* monoclinic SnGe2SeTeS (No. 8): PBEsol average distance between Te and its 3 nearest neighbours 2.836 Å, average distance between S and its 3 nearest neighbours 2.549 Å
* BiSb3S4Te2 (Cm): r2SCAN+D3(BJ) average distance between Te and its 3 nearest neighbours 2.943 Å
* monoclinic Pt3Se4TeS (No. 8): r2SCAN+D3(BJ) average distance between Te and its 3 nearest neighbours 2.631 Å, average distance between S and its 3 nearest neighbours 2.436 Å
* Hf2SnSTe4Se (P1): rVV10 average distance between Te and its 3 nearest neighbours 2.996 Å
* HfSnTe3S (P-1): r2SCAN+D3(BJ) average distance between Te and its 3 nearest neighbours 2.915 Å
* monoclinic K2Na2Cu4TeSe3 (No. 8): HSE06 average distance between Te and its 3 nearest neighbours 2.527 Å, average distance between Se and its 3 nearest neighbours 2.428 Å
* monoclinic TiSn3Te8 (No. 10): rVV10 average distance between Te and its 3 nearest neighbours 3.035 Å
* triclinic Hf3STe3Se2 (No. 1): r2SCAN+D3(BJ) average distance between Te and its 3 nearest neighbours 2.885 Å
* triclinic KScTeSe (No. 1): r²SCAN average distance between Te and its 3 nearest neighbours 2.954 Å
* Sb2OSTe (C2/m): r2SCAN+D3(BJ) average distance between Te and its 3 nearest neighbours 2.953 Å
* Ba2Sc2Ag2Te5Se (Amm2): r²SCAN average distance between Te and its 3 nearest neighbours 2.909 Å
* orthorhombic BaScAgTe2Se (No. 63): r²SCAN average distance between Te and its 3 nearest neighbours 2.909 Å
* monoclinic Sn3Ge3S3Te2Se (No. 8): r²SCAN average distance between Te and its 3 nearest neighbours 2.836 Å, average distance between Se and its 3 nearest neighbours 2.606 Å
* Sn4Te5S (C2/m): rVV10 average distance between Te and its 3 nearest neighbours 3.042 Å, average distance between S and its 3 nearest neighbours 2.976 Å
* Al4S2Te3Se (P1): r²SCAN average distance between Te and its 3 nearest neighbours 2.648 Å
* monoclinic In2Ga2S2TeSe (No. 6): PBEsol average distance between Te and its 3 nearest neighbours 2.706 Å